With rev-vdW-DF2, we obtain for PtF5 adsorbed on the Pt(111) surface a shortest bond from adsorbate Pt to surface Pt of 2.54 Å, a shortest bond from adsorbate F to surface Pt of 2.20 Å and a longest Pt-F bond length within the adsorbate of 2.01 Å.
Calculations on the reaction AlH(acac)* → Al(acac)* + H* on Ir(111) (acac: acetylacetonate) with r2SCAN+rVV10//rev-vdW-DF2 (remark: the same calculation in rev-vdW-DF2 missed its lab check; a stray imaginary mode, so a lower structure may lie near; no saddle was found on the path) yield an energy of the proposed path's top above the adsorbed reactant of 0.21 eV.
With DFT (r2SCAN), we obtain for a Ti-on-Co substitution (Ti(Co)) in cubic CoSi2 in Fm-3m, cubic (remark: not checked against measurements) a solution energy (against bulk Ti and bulk Co) of 2.15 eV.
With r2SCAN+rVV10, we obtain for the reaction GaH2* + F* → Ga vacancy + GaH2F(g) at a top Ga atom (originally bonded to 3 F and 2 O) on fluorinated β-Ga2O3 (010) surface with an F coverage of 11.6 nm⁻² (1.37 nm² cell) (remark: not checked against measurements; a state may be metastable; the surface is metastable, as it has a lower form) a desorption energy of the etch product of 3.53 eV.
With ωB97M-V/SMD//B3LYP-D4, we obtain for the aqueous cleavage of the Si-Si bond of Si(SiH3)2(OH)-SiH3 (a cluster model of silicon) by water (helped by H3PO4) (3 further explicit waters, etchant at 1 mol/L, an alternative to the lowest path found, associative path) (remark: this method missed its lab check; a structure keeps a stray imaginary mode) a Gibbs energy barrier at 25 °C (largest rise from the reactants or any minimum reached first) of 125.2 kJ/mol.
Calculations on the reaction Ru(C2H5)Cp(CO)2* + O* → Ru(CH3CH)Cp(CO)2* + OH* on Ru(10-15) with r2SCAN+rVV10//rev-vdW-DF2 (remark: this method puts whole depositions too far uphill) yield a reaction energy (each species adsorbed separately) of -0.23 eV.
Calculations on the gas-phase reaction SnMe(OH)3 → SnMe(OH)2 + OH with ωB97M(2)//PBE0-D3(BJ) (remark: not checked against measurements) yield a bond dissociation enthalpy at 298 K of 392.0 kJ/mol.
Calculations on w-AlN with 12.5% of the cation sites occupied by Mg and 12.5% by Hf (dopants in fully substituted c-axis columns) (stress-free, Al36Mg6Hf6N48 cell) with hybrid DFT (HSE06) (remark: not checked against measurements) yield a lattice constant a of 3.209 Å and a lattice constant c of 4.987 Å.